First-principles data

| Compound | System | Functional | Remark | Core-level Ga 2p binding-energy shift (relative to its element's mean in the defect-free film) [eV] |
|---|---|---|---|---|
| reduced-density amorphous InGaZnO4 (ρ = 5.24 g cm⁻³) | Ga atom (neighbours O at 1.84, 1.86 and 1.89 Å; H at 1.53 Å; nearest metal Zn at 2.85 Å; 1.53 Å from the defect) at an O vacancy holding one H (charge -1; as H on metal; the missing O was bonded to 2 In and 1 Ga; nearest metals In at 1.6 Å, In at 2.0 Å, In at 2.9 Å, In at 3.5 Å and Ga at 3.5 Å) | LAK ΔSCF on r2SCAN geometries | not checked against measurements; a learned potential made the glass; metals trap two of the electrons, and in HSE06 such forms are almost never as stable as charge +1; without the cell's charged background, about 0.2 eV higher per unit of positive charge | 0.34 |